r2SCAN+rVV10 predicts that the reaction Ga(CH3)2* → GaCH3* + CH3* (decomposition of an adsorbed fragment; the group's CH3 moves to a surface Ge atom that is three or more bonds from its site, and its Ga atom bonds to a surface Ge atom that is bonded to its site) at neighbouring atoms of two dimers in one row (Ge-Ga(CH3)2 and Ge-CH3) on otherwise clean Ge(001)-(2×1) surface (A = 2.56 nm² per surface cell) (remark: the surface rearranged as it relaxed) has a C-Ge distance at the transition state (a bond that the reaction forms) of 2.40 Å, a Ga-Ge distance at the transition state (a bond that the reaction forms) of 2.41 Å, a Ga-C distance at the transition state (a bond that the reaction breaks) of 2.19 Å and a lower bound on the transition state's imaginary frequency of 399 cm-1.